{"formula": "wet-etch step in which aqueous HF2⁻ breaks the Si-Ge bond of the SiGe cluster model SiH2(OH)-Ge(SiH3)3", "case": "associative pathway, 3 additional explicit waters, etchant concentration 1 mol/L", "xc": "LC-ωPBE-D3(BJ)/SMD//B3LYP-D4", "remark": "this method missed its lab check", "ΔG(separated reactants → reactant complex) at 25 °C [kJ/mol]": 15.7, "ΔG of the first intermediate (adduct) vs. separated reactants at 25 °C [kJ/mol]": 31.4, "ΔG of the second intermediate vs. separated reactants (bond broken, new group bound to the center, 25 °C) [kJ/mol]": 25.9, "G(TS3, H transfer) − G(isolated reactants) at 25 °C [kJ/mol]": 34.8, "Gibbs free energy of the product complex relative to the separated reactants at 25 °C [kJ/mol]": -66.8}
{"formula": "beta-Si3N4", "sg": "P63/m", "case": "Pb_Si defect, charge 0, atom: N with 2 Si at 1.69 Å and 1 Pb at 2.06 Å, 2.1 Å from the defect", "xc": "DFT (r2SCAN)", "N Bader charge q (ground state) [e]": -2.04, "shift in the QTAIM atomic charge of N from its value in the defect-free crystal [e]": 0.27}
{"formula": "a-HfO2 with a surface OH coverage of 6.7 per nm²", "case": "reaction HfCl4 → HfCl3* + Cl* at a full inhibitor layer of iodoethane (bound by EtI → C2H5* + I*; 1.7 per nm²), 1.19 nm² surface unit cell", "xc": "ωB97M-V//r²SCAN+rVV10", "remark": "not checked against measurements; one patch of a glass that a learned potential made", "transition-state energy relative to the separated reactants [eV]": -0.88, "reaction barrier from the adsorbed state [eV]": 1.02, "change in transition-state energy on inhibition, inhibited minus uninhibited, most favourable site on each surface [eV]": 1.67, "adsorbed-product state energy with respect to the isolated reactants [eV]": -1.42}
{"formula": "isolated slab with 5 metal-atom layers built from bulk antipolar Pbca Hf0.5Zr0.5O2 in the (210) orientation", "case": "Miller indices referred to a 10.0 × 5.2 × 5.1 Å cell, alternating Hf and Zr planes, clean surface", "xc": "r²SCAN+rVV10", "remark": "not checked against measurements", "surface energy γ (mean of both faces) [J/m²]": 2.05, "relative energy ΔE referenced to monoclinic P21/c bulk [meV per cation]": 960.8, "parent-crystal ΔE vs. bulk monoclinic (P21/c) [meV per cation]": 22.0, "magnitude of the vacuum-level offset between the two faces [eV]": 0.20}
{"formula": "gaseous tfac", "case": "name: the neutral radical of the trifluoroacetylacetonato ligand", "xc": "ωB97M-V without VV10//ωB97X-D3(BJ)", "total dipole moment [D]": 0.63}
{"formula": "free-standing (-111) slab of monoclinic (P21/c) ZrO2 with 5 cation layers", "case": "peroxo groups on both surfaces from 1 additional O per 44 Å² on each", "xc": "r²SCAN+rVV10", "remark": "not checked against measurements", "mean nearest-neighbor cation–anion distance in cation layer 1 from the surface (two-face average) [Å]": 2.128, "mean nearest-neighbor cation–anion distance in cation layer 2 from the surface (two-face average) [Å]": 2.144, "mean nearest-neighbor cation–anion distance in cation layer 3 from the surface (two-face average) [Å]": 2.142}
{"formula": "the intermediate in the aqueous cleavage of the Si-F bond of SiH3-F by OH⁻", "case": "3 further explicit waters, etchant at 1 mol/L, associative path; at this point: adduct", "xc": "ωB97M-V/SMD//B3LYP-D4", "WBI(Si–F_leaving)": 0.41, "IAO charge on the central Si atom [e]": 1.07, "charge of the departing F atom in the intrinsic atomic orbital basis [e]": -0.71, "Si-O Wiberg bond order (new bond)": 0.47}
{"formula": "low-density amorphous InGaZnO4 (5.24 g/cm³)", "case": "O atom (neighbours Zn at 1.94 Å (which has 4 O), Zn at 2.05 Å (4 O), In at 2.11 Å (4 O), In at 2.41 Å (6 O)), defect-free quenched configuration #4, spectral broadening 1 eV, measured ZnO peak used as the energy calibration standard", "xc": "LAK with a full core hole on r²SCAN geometries", "remark": "not checked against measurements; a learned potential made the glass", "oxygen K-edge photoabsorption cross section at peak 1 of 3 [Mb]": 0.99, "O K-edge absorption cross section at the 2nd of 3 peaks [Mb]": 1.11, "O K-edge absorption cross section at the 3rd of 3 peaks [Mb]": 0.38}
{"formula": "cubic Dy2O3", "case": "Hf_Dy defect, 8a site, 6-fold coordinated by O, average neighbour distance 2.28 Å, with elemental reservoirs", "xc": "r²SCAN with HSE06 band edges", "remark": "a lower state may be missing; the guest's 4f shell is frozen; not checked against measurements", "defect formation energy E^f for a mid-gap Fermi level [eV]": -0.99, "ground-state defect charge for E_F − E_V = E_g/2 [e]": 1}
{"formula": "zincblende GaAs", "case": "B_Ga–H_i complex, charge 0, C3v symmetry, local vibrational mode: the 3rd highest of 4, 2-fold degenerate", "xc": "DFT (r2SCAN)", "remark": "less sure, as it changed much in a smaller cell", "harmonic wavenumber [cm-1]": 515, "harmonic wavenumber with deuterium substituted for the hydrogen atom of the defect [cm-1]": 483, "harmonic vibrational frequency with the defect's ¹¹B replaced by ¹⁰B [cm-1]": 536}
{"formula": "aqueous-phase [Ce(HO2)2(H2O)5]2+", "case": "distorted tricapped trigonal prismatic, singlet, ligand bound by 2 O and 2 OH, protonated at coordinated O ×2; ligand, in any protonation state: peroxide", "xc": "B3LYP-D4/C-PCM with no outer waters", "highest harmonic vibrational frequency [cm-1]": 3832}
{"formula": "single Au atom on freestanding 1H-MoS2 monolayer with two adjacent S column vacancies (four S atoms missing)", "xc": "rev-vdW-DF2 on r²SCAN+rVV10 geometries", "remark": "the same calculation in r2SCAN+rVV10 missed its lab check", "depth of the deepest binding site below the free-atom energy (positive if bound) [eV]": 3.17, "transition-state energy relative to the isolated atom, for passage through the sheet [eV]": -0.82, "energy at the most stable site relative to an adatom on the pristine sheet [eV]": -2.27, "energy of the penetration transition state referenced to the adatom on the pristine sheet [eV]": 0.08}
{"formula": "alpha-AlF3", "case": "Cu_i defect, chemical potentials referenced to the elemental phases", "xc": "hybrid DFT (HSE06)", "remark": "a lower state may be missing; not checked against measurements", "defect formation energy E^f for a mid-gap Fermi level [eV]": 2.05, "ground-state defect charge for E_F − E_V = E_g/2 [e]": 1, "formation energy E_f of the defect with charge +2 for a Fermi level at the top of the valence band [eV]": -6.18, "formation energy E_f of the defect with charge +1 for a Fermi level at the top of the valence band [eV]": -3.21, "formation energy E_f of the defect with charge 0 for a Fermi level at the top of the valence band [eV]": 5.83, "formation energy E_f of the defect with charge -1 for a Fermi level at the top of the valence band [eV]": 15.12}
{"formula": "non-polar orthorhombic HfO2 (space group Pbcn) doped with 6.25 cat.% Al and charge-balanced by oxygen vacancies on 1.56% of oxygen sites", "case": "ε_xx = ε_yy = +1% referred to the polar phase's (111) plane, this phase's own lowest-energy orientation, one SQS realization, Hf30Al2O63", "xc": "r²SCAN+rVV10", "cell volume normalised by the number of cation sites [Å3]": 34.88, "(σ_xx + σ_yy)/2 with z along the plane normal, tensile positive [GPa]": 0.6}
{"formula": "CHCCCH* on Ru(10-15)", "xc": "detailed balance with unit sticking on RPBE//rev-vdW-DF2", "remark": "the same calculation in rev-vdW-DF2 missed its lab check on binding energies", "log10(k_des/s⁻¹) at 200 °C": -20.8, "log10(k_des/s⁻¹) at 300 °C": -14.0, "log10(k_des/s⁻¹) at 400 °C": -9.3}
{"formula": "gas-phase reaction MoO2Br2 + Si(OSiH3)3 → MoO2Br + SiBr(OSiH3)3", "case": "second reactant: a molecular model of an E′ centre, which is a threefold Si with an unpaired electron; surface modeled: silica", "xc": "transition-state theory with Eckart tunneling on r²SCAN-D4//ωB97X-D3(BJ)", "remark": "not checked against measurements; the pair has a much lower bound form, so the molecule may stay on the site instead; part of the path wasn't followed, so the barrier may be higher; overstated, as the saddle lies below the reactants; another path may be far faster", "log10 k at 100 °C (high-pressure limit, k in cm³ molecule⁻¹ s⁻¹)": -14.1, "log10 k at 200 °C (high-pressure limit, k in cm³ molecule⁻¹ s⁻¹)": -14.6, "log10 k at 300 °C (high-pressure limit, k in cm³ molecule⁻¹ s⁻¹)": -14.9, "log10 k at 400 °C (high-pressure limit, k in cm³ molecule⁻¹ s⁻¹)": -15.1}